DFT (r2SCAN) predicts that the (100) surface of SiGe in Ama2 (7.8 Å film, hydrogen-capped) has a nucleus-to-nucleus film thickness excluding hydrogen atoms of 5.942 Å and a d_min (non-H atoms only) of 2.346 Å.